DFT results

r2SCAN+rVV10 gives the reaction Sr-O + H2O → Sr-OH + H-O of one molecule with one Sr-O bond in SrTiO3 in the amorphous state (at one 2.76 Å bond picked for a low transition state, with the attacked Sr bonded to 7 O, and the leaving O to 2 Ti and 2 Sr at angles of 93°, 95° and 135° to the bond, before the molecule comes) (remark: a learned potential made the glass) an atoms-in-molecules (AIM) charge on the Sr undergoing attack of 1.65 e and a net atomic charge of the leaving O from Bader analysis of -1.33 e.